Calculated properties

crystal	space group	system	theory	remark	result
RbBe3ZnPAs2	Pmm2	-	mBEEF	-	ΔH_f -0.33 eV per atom
Ca4TeSI2	P2/m	lattice fixed to that of Ba4TeSI2	HSE	-	lowest zone-center optical phonon frequency (negative if imaginary) -91.17 1/cm
chalcopyrite CuTlSe2	-	lattice fixed to that of CuInSe2	GGA-PBEsol	without LO-TO splitting	highest phonon wavenumber at q = 0 (without LO–TO splitting) 226 1/cm
TiMoCAs	P-6m2	-	GGA-PBEsol	-	calculated band gap E_g 0.00 eV